Simulation summary

Co3Al (Pm-3m), interstitial H; r2SCAN meta-GGA; change in total magnetization of the cell upon insertion of one H atom -1.54 Bohr magnetons; decrease in total magnetic moment on adding one H atom 1.54 Bohr magnetons
AlB2-type TiB2 (P6/mmm), interstitial H; revTPSS; change in total magnetization of the cell upon insertion of one H atom 0.00 Bohr magnetons
HfCo₂ (P6₃/mmc), interstitial H atom; r2SCAN meta-GGA; change in total magnetization of the cell upon insertion of one H atom 0.13 Bohr magnetons; decrease in total magnetic moment on adding one H atom -0.13 Bohr magnetons
Lu₂NiSi₆ (C2/m), interstitial H atom; r2SCAN meta-GGA; change in total magnetization of the cell upon insertion of one H atom 0.00 Bohr magnetons
Bi₄As₃Te (Pm), interstitial H atom; r2SCAN+rVV10; change in total magnetization of the cell upon insertion of one H atom 0.00 Bohr magnetons
CoRh₂ (Immm), interstitial H atom; r2SCAN meta-GGA; change in total magnetization of the cell upon insertion of one H atom -0.25 Bohr magnetons; decrease in total magnetic moment on adding one H atom 0.25 Bohr magnetons
WMo₂GeSi₅ (Cmmm), interstitial H atom; r2SCAN meta-GGA; change in total magnetization of the cell upon insertion of one H atom 0.00 Bohr magnetons
Be₂GaSi₂N₅ (Cc), interstitial H atom; LAK; change in total magnetization of the cell upon insertion of one H atom 1 Bohr magnetons